Fe6CoNi5 (P2/m); DFT (LDA) (remark: doubtful: it includes the strain energy of another functional's geometry); ΔE_f: -0.01 eV per atom
Cd5Pb2Se7 (R3m); DFT (PBEsol); average volume per atom: 30.9 A^3/atom
Al5Pt4Mn (P4/mmm, No. 123); DFT (r2SCAN); net spin moment: 0.23 μ_B/atom
ZnBi2 (P-3m1, No. 164), [1-100], [0001] shear strain component = +5.4%; hybrid DFT (HSE06) (remark: doubtful: the cells may differ in a second way, such as a distortion that only some of them made, so their differences needn't come from the stated change); electronic DOS in a window of about ±0.2 eV centered on the Fermi energy: 0.308 states/eV per atom
TiRuCoAl (Pmmm, No. 47); PET-OMat-S (machine-learned potential) (remark: without LO-TO splitting); highest optical phonon frequency at Γ: 375 cm^-1
LiVOsSn (F-43m, No. 216); PET-OMAD-S (machine-learned potential); lowest optical phonon frequency at Γ (imaginary shown as negative): 172.4 cm^-1
Cu2Au3Sn (Cmmm); DFT (r2SCAN); compression modulus: 128 GPa
MnFe2PdPt2 (P4mm, No. 99), keeping the MnFe2PdNi2 lattice; DFT (LDA); calculated band-gap energy: 0.00 eV
Na2TlAsO4 (I-42m, No. 121); MS1; electron effective mass m*: 0.71 mₑ
TaMn2Ga (P4/mmm, No. 123), (001) biaxial strain, ε_∥ = +3.6%, ε_⊥ = 0; DFT (PBEsol); strain energy E_s: 45.54 meV per atom; mean biaxial stress (tension positive): 14.48 GPa
Fe3Pd3Mn2 (Pmmm, No. 47), biaxially strained by -1.6% in the (001) plane; PET-OMat-S (machine-learned potential) (remark: not the ground state); average volume per atom: 13.8 A^3/atom
LiVPtZn (F-43m, No. 216); DFT (PBEsol); Hill shear modulus: 71.55 GPa; Hill Young's modulus E_H: 186.5 GPa; elastic tensor component C11: 201.4 GPa; elastic tensor component C12: 136.5 GPa; elastic tensor component C44: 120.6 GPa; ν_VRH: 0.303
Al6Sn5 (R-3c, No. 167); MACE-MPA-0 (machine-learned potential); elastic tensor component C44: 7.59 GPa; ν_VRH: 0.398; speed of sound (longitudinal, polycrystalline): 3.762 km s⁻¹; transverse wave speed c_T in a polycrystalline solid: 1.547 km s⁻¹; Debye temperature derived from elastic moduli: 176.4 K
Ga4BP4Sb (R3m); MACE-MPA-0 (machine-learned potential); compression modulus: 75 GPa
Fe5Sn (Cmmm, No. 65); DFT (PBEsol); net spin moment: 1.83 μ_B/atom
Hf3FeRh2 (P4/mmm); PBEsol+SOC; calculated band-gap energy: 0.00 eV
lanthanum polonide (Fm-3m, No. 225); DFT (r2SCAN); electronic DOS in a window of about ±0.2 eV centered on the Fermi energy: 0.763 states/eV per atom; average Fermi velocity: 6.064 10⁵ m/s
WMoO6 (R3m), -0.5% biaxial strain in the (0001) plane; hybrid DFT (HSE06); average volume per atom: 13.9 A^3/atom
TaCoAg (Cmcm), -0.8% uniaxial strain along [010]; EAM (force field) (remark: doubtful: it relaxed to a cell whose proportions differ from the given one's by over 8%); strain energy E_s: 0.329 meV per atom; uniaxial normal stress (compression negative): -0.860 GPa
Cs4Au2PSb (Amm2, No. 38); DFT (r2SCAN); compression modulus: 17 GPa
iridium(VI) oxide (R-3c, No. 167), (11-20) biaxial strain, ε_∥ = +2%, ε_⊥ = 0; DFT (r2SCAN); mean NN distance: 1.922 Å; shortest O nearest-neighbour distance: 1.919 Å; longest O–X distance (X = first-shell neighbor): 1.930 Å
AgAuS2 (C2/m, No. 12); rev-vdW-DF2; electronic DOS in a window of about ±0.2 eV centered on the Fermi energy: 0.123 states/eV per atom; Hill shear modulus: 13.01 GPa; Hill Young's modulus E_H: 35.24 GPa; ν_VRH: 0.354; speed of sound (longitudinal, polycrystalline): 2.765 km s⁻¹; transverse wave speed c_T in a polycrystalline solid: 1.313 km s⁻¹
Ag2ScAlS2Te2 (C2, No. 5); hybrid DFT (HSE06); calculated band-gap energy: 1.92 eV
CdPb4Te2Se3 (Cm, No. 8); DFT (r2SCAN) (remark: doubtful); m_h* (harmonic average over directions): 0.353 mₑ